Calculated properties

crystal, symmetry, system, method, remark, surface formation energy [J/m2]
LaOBr, P4/nmm, (001) surface, r2SCAN, -, 0.1
orthorhombic HgTa3O7F3(011) surface, "Amm2, No. 38", -, r2SCAN, -, 0.4
MgZn3O4, Pmn21, (230) surface, r2SCAN, -, 1.2
stannite-type Cu2ZnSiTe4(101) surface, -, -, r2SCAN, -, 0.4
tetragonal Mn2NiBe(112) surface, "P4/nmm, No. 129", -, r2SCAN, -, 1.9
rhombohedral NaBiSe2(21-34) surface, "R-3m, No. 166", -, r2SCAN, -, 0.4
orthorhombic Ca3La2C10(130) surface, "Immm, No. 71", -, r2SCAN, -, 0.7
trigonal Mn6Sc2S9(10-11) surface, "P-31m, No. 162", -, r2SCAN, -, 0.7
tetragonal Fe4Al3(001) surface, "I4/mmm, No. 139", -, r2SCAN, -, 1.3
α-AgGaO2, R-3m, (01-12) surface, r2SCAN, -, 0.8
MgAl2Ti3O10, P-1, (11-2) surface, r2SCAN, -, 1.2
tetragonal KMnTe2(110) surface, "I-4m2, No. 119", -, r2SCAN, -, 0.1
monoclinic Ca2WO5(10-1) surface, "P21, No. 4", -, r²SCAN+U, perhaps lowered by a distortion, 0.7
GeSb2PTeI3, R3m, (0001) surface, r²SCAN+rVV10, -, 0.1
hexagonal HfTaAs2(10-10) surface, "P-6m2, No. 187", -, r²SCAN+rVV10, -, 2.2
monoclinic niobium disulfide(40-1) surface, "C2/m, No. 12", -, r²SCAN+rVV10, -, 0.3